DFT results

* Sc-doped monoclinic HfO2 (P21/c) with Sc on 6.25% of cation sites and charge-compensating vacancies on 1.56% of O sites, clamped to the polar phase's (001) plane at +1% biaxial strain, in its own lowest orientation, one quasi-random Hf30Sc2O63 cell: r2SCAN+rVV10 average dynamical charge of Sc, Born (transverse) 3.85 e, average dynamical charge of Hf, Born (transverse) 5.10 e, average dynamical charge of O, Born (transverse) -2.55 e